Computed values

DFT-LDA predicts that V4I5Br3 (Cm) (remark: not the ground state; doubtful: it includes the strain energy of another functional's geometry) has an energy of mixing from VI2 and VBr2 in the P-3m1 structure of 14.22 meV/atom.
DFT-LDA gives Br₅I₃V₄ (Cm) (remark: not the ground state; doubtful: it includes the strain energy of another functional's geometry) an energy of mixing from VI2 and VBr2 in the P-3m1 structure of 13.16 meV/atom.